Calculations on HfSn2SSe5 in P3m1 (+0.75% uniaxial strain along [1-100]) with HSE06+D3 yield a volume per atom of 26.0 Å³ per atom.
Calculations on 1T-NbS<sub>2</sub> with rVV10 yield a density of states N(E) averaged over approximately E<sub>F</sub> ± 0.2 eV of 0.651 states/eV per atom, a Fermi-surface average of v<sub>F</sub> of 4.137 10⁵ m/s, a shear modulus (VRH average) of 30.10 GPa, a Young's modulus E in the Hill approximation of 74.47 GPa, a relative total energy (P63/mmc phase taken as zero) of 18.80 meV atom⁻¹ and a ν<sub>VRH</sub> of 0.237.
With DFT (LDA), we obtain for W<sub>5</sub>Se<sub>8</sub> in C2/m a density of states N(E) averaged over approximately E<sub>F</sub> ± 0.4 eV of 0.548 states/eV per atom.
Calculations on RbLi2CrO4 in I-42m (spins ferromagnetic) with PBEsol+SOC yield a total magnetic moment per atom of 0.12 Bohr magnetons per atom.